Computed values

According to r2SCAN, the (10-12) surface of Hf4CS (P63/mmc) has an electron work function of 3.75 eV.
According to PBE, the (101) surface of LaIr2Ga2 (P4/nmm) has an electron work function of 3.34 eV.
At the PBE level, a (101) slab of intermetallic Th₂Au (I4/mcm) shows an electron work function of 3.27 eV.
At the r2SCAN level, a (100) slab of ThNiSb (thorium nickel antimonide) (F4̄3m) (nonmagnetic calculation) shows an electron work function of 3.61 eV.